crystal	symmetry	method	result
orthorhombic Sr4Ag3Zn	#25	r2SCAN meta-GGA	states at the Fermi level per eV per atom of its element (Sr 4d) 0.66; states at the Fermi level per eV per atom of its element (Ag 4d) 0.025; states at the Fermi level per eV per atom of its element (Zn 3d) 0.005
orthorhombic YRuCu	#74	r2SCAN meta-GGA	states at the Fermi level per eV per atom of its element (Y 4d) 0.47; states at the Fermi level per eV per atom of its element (Ru 4d) 0.77; states at the Fermi level per eV per atom of its element (Cu 3d) 0.12
ZrTaMoIr	F-43m	r2SCAN meta-GGA	states at the Fermi level per eV per atom of its element (Zr 4d) 0.19; states at the Fermi level per eV per atom of its element (Ta 5d) 0.21; states at the Fermi level per eV per atom of its element (Mo 4d) 0.24; states at the Fermi level per eV per atom of its element (Ir 5d) 0.14
trigonal Ag2Au9Zn4	#164	r2SCAN meta-GGA	states at the Fermi level per eV per atom of its element (Ag 4d) 0.043; states at the Fermi level per eV per atom of its element (Au 5d) 0.069; states at the Fermi level per eV per atom of its element (Zn 3d) 0.005
hexagonal SnNbS2	#194	r2SCAN meta-GGA	states at the Fermi level per eV per atom of its element (Sn 5s) 0.10; states at the Fermi level per eV per atom of its element (Sn 5p) 0.27; states at the Fermi level per eV per atom of its element (Nb 4d) 0.54; states at the Fermi level per eV per atom of its element (S 3p) 0.085
cubic YMgAgGa	#216	r2SCAN meta-GGA	states at the Fermi level per eV per atom of its element (Y 4d) 0.58; states at the Fermi level per eV per atom of its element (Ag 4d) 0.037; states at the Fermi level per eV per atom of its element (Ga 4s) 0.014; states at the Fermi level per eV per atom of its element (Ga 4p) 0.34
Rh3InSnS2	R-3m	r2SCAN meta-GGA	states at the Fermi level per eV per atom of its element (Rh 4d) 0.27; states at the Fermi level per eV per atom of its element (In 5s) 0.027; states at the Fermi level per eV per atom of its element (In 5p) 0.078; states at the Fermi level per eV per atom of its element (Sn 5s) 0.082; states at the Fermi level per eV per atom of its element (Sn 5p) 0.045; states at the Fermi level per eV per atom of its element (S 3p) 0.086
trigonal LaCu2P2	#164	r2SCAN meta-GGA	states at the Fermi level per eV per atom of its element (La 5d) 0.41; states at the Fermi level per eV per atom of its element (La 4f) 0.13; states at the Fermi level per eV per atom of its element (Cu 3d) 0.38; states at the Fermi level per eV per atom of its element (P 3p) 0.72
BaPtPb3	I4mm	r2SCAN meta-GGA	states at the Fermi level per eV per atom of its element (Ba 5d) 0.27; states at the Fermi level per eV per atom of its element (Pt 5d) 0.22; states at the Fermi level per eV per atom of its element (Pb 6s) 0.038; states at the Fermi level per eV per atom of its element (Pb 6p) 0.34
orthorhombic SrMg5Sn3	#63	r2SCAN meta-GGA	states at the Fermi level per eV per atom of its element (Sr 4d) 0.055; states at the Fermi level per eV per atom of its element (Sn 5s) 0.003; states at the Fermi level per eV per atom of its element (Sn 5p) 0.15
orthorhombic SrPdAu	#74	r2SCAN meta-GGA	states at the Fermi level per eV per atom of its element (Sr 4d) 0.22; states at the Fermi level per eV per atom of its element (Pd 4d) 0.098; states at the Fermi level per eV per atom of its element (Au 5d) 0.045
tetragonal FeCo3	#129	r2SCAN meta-GGA	states at the Fermi level per eV per atom of its element (Fe 3d) 0.29; states at the Fermi level per eV per atom of its element (Co 3d) 0.71
orthorhombic Pr3Cu4Sn4	#71	r2SCAN meta-GGA	states at the Fermi level per eV per atom of its element (Pr 5d) 0.34; states at the Fermi level per eV per atom of its element (Cu 3d) 0.069; states at the Fermi level per eV per atom of its element (Sn 5s) 0.011; states at the Fermi level per eV per atom of its element (Sn 5p) 0.20
tetragonal ZrCu6Si2	#123	r2SCAN meta-GGA	states at the Fermi level per eV per atom of its element (Zr 4d) 0.76; states at the Fermi level per eV per atom of its element (Cu 3d) 0.12; states at the Fermi level per eV per atom of its element (Si 3p) 0.31
hexagonal HfCuIn	#186	r2SCAN meta-GGA	states at the Fermi level per eV per atom of its element (Hf 5d) 0.42; states at the Fermi level per eV per atom of its element (Cu 3d) 0.065; states at the Fermi level per eV per atom of its element (In 5s) 0.003; states at the Fermi level per eV per atom of its element (In 5p) 0.12
tetragonal SrMgNiGe2	#119	r2SCAN meta-GGA	states at the Fermi level per eV per atom of its element (Sr 4d) 0.31; states at the Fermi level per eV per atom of its element (Ni 3d) 0.86; states at the Fermi level per eV per atom of its element (Ge 4s) 0.033; states at the Fermi level per eV per atom of its element (Ge 4p) 0.43
orthorhombic HfTaMo	#38	r2SCAN meta-GGA	states at the Fermi level per eV per atom of its element (Hf 5d) 0.89; states at the Fermi level per eV per atom of its element (Ta 5d) 0.79; states at the Fermi level per eV per atom of its element (Mo 4d) 0.59
tetragonal YTiRu2	#123	r2SCAN meta-GGA	states at the Fermi level per eV per atom of its element (Y 4d) 0.30; states at the Fermi level per eV per atom of its element (Ti 3d) 0.31; states at the Fermi level per eV per atom of its element (Ru 4d) 0.29
UOsB4	Cmmm	r2SCAN meta-GGA	states at the Fermi level per eV per atom of its element (U 6d) 0.18; states at the Fermi level per eV per atom of its element (U 5f) 1.72; states at the Fermi level per eV per atom of its element (Os 5d) 0.45; states at the Fermi level per eV per atom of its element (B 2p) 0.074
CaMgPd6	P4/mmm	r2SCAN meta-GGA	states at the Fermi level per eV per atom of its element (Ca 3d) 0.16; states at the Fermi level per eV per atom of its element (Pd 4d) 0.94
tetragonal Ta5Ga3	#140	r2SCAN meta-GGA	states at the Fermi level per eV per atom of its element (Ta 5d) 0.69; states at the Fermi level per eV per atom of its element (Ga 4s) 0.012; states at the Fermi level per eV per atom of its element (Ga 4p) 0.17
orthorhombic AgGa4Se7	#31	r2SCAN+rVV10	states at the Fermi level per eV per atom of its element (Ag 4d) 0.027; states at the Fermi level per eV per atom of its element (Ga 4s) 0.002; states at the Fermi level per eV per atom of its element (Ga 4p) 0.008; states at the Fermi level per eV per atom of its element (Se 4p) 0.094
tetragonal Y5Rh4Au	#123	r2SCAN meta-GGA	states at the Fermi level per eV per atom of its element (Y 4d) 0.40; states at the Fermi level per eV per atom of its element (Rh 4d) 0.36; states at the Fermi level per eV per atom of its element (Au 5d) 0.087
monoclinic Sc2Ni6Ga	#12	r2SCAN meta-GGA	states at the Fermi level per eV per atom of its element (Sc 3d) 0.38; states at the Fermi level per eV per atom of its element (Ni 3d) 0.58; states at the Fermi level per eV per atom of its element (Ga 4s) 0.061; states at the Fermi level per eV per atom of its element (Ga 4p) 0.28
cubic NbFeSn	#216	r2SCAN meta-GGA	states at the Fermi level per eV per atom of its element (Nb 4d) 0.25; states at the Fermi level per eV per atom of its element (Fe 3d) 0.66; states at the Fermi level per eV per atom of its element (Sn 5s) 0.006; states at the Fermi level per eV per atom of its element (Sn 5p) 0.056
tetragonal La2Cu3Ga4Al	#115	r2SCAN meta-GGA	states at the Fermi level per eV per atom of its element (La 5d) 0.74; states at the Fermi level per eV per atom of its element (La 4f) 0.074; states at the Fermi level per eV per atom of its element (Cu 3d) 0.12; states at the Fermi level per eV per atom of its element (Ga 4s) 0.030; states at the Fermi level per eV per atom of its element (Ga 4p) 0.35; states at the Fermi level per eV per atom of its element (Al 3p) 0.16
ZnAl	P4/nmm	r2SCAN meta-GGA	states at the Fermi level per eV per atom of its element (Zn 3d) 0.009; states at the Fermi level per eV per atom of its element (Al 3p) 0.24
orthorhombic Sr2Pd5Zn4	#69	r2SCAN meta-GGA	states at the Fermi level per eV per atom of its element (Sr 4d) 0.46; states at the Fermi level per eV per atom of its element (Pd 4d) 0.14; states at the Fermi level per eV per atom of its element (Zn 3d) 0.008
Ir5Zn2GaB2	P4/mbm	r2SCAN meta-GGA	states at the Fermi level per eV per atom of its element (Ir 5d) 0.26; states at the Fermi level per eV per atom of its element (Zn 3d) 0.009; states at the Fermi level per eV per atom of its element (Ga 4s) 0.011; states at the Fermi level per eV per atom of its element (Ga 4p) 0.17; states at the Fermi level per eV per atom of its element (B 2p) 0.13
hexagonal V4GeC2S	#187	r2SCAN meta-GGA	states at the Fermi level per eV per atom of its element (V 3d) 1.16; states at the Fermi level per eV per atom of its element (Ge 4s) 0.038; states at the Fermi level per eV per atom of its element (Ge 4p) 0.26; states at the Fermi level per eV per atom of its element (C 2p) 0.078; states at the Fermi level per eV per atom of its element (S 3p) 0.098
orthorhombic ScCr6Ge6	#38	r2SCAN meta-GGA	states at the Fermi level per eV per atom of its element (Sc 3d) 0.41; states at the Fermi level per eV per atom of its element (Cr 3d) 0.40; states at the Fermi level per eV per atom of its element (Ge 4s) 0.017; states at the Fermi level per eV per atom of its element (Ge 4p) 0.099
tetragonal Zr5Fe4Pd	#123	r2SCAN meta-GGA	states at the Fermi level per eV per atom of its element (Zr 4d) 0.52; states at the Fermi level per eV per atom of its element (Fe 3d) 0.89; states at the Fermi level per eV per atom of its element (Pd 4d) 0.24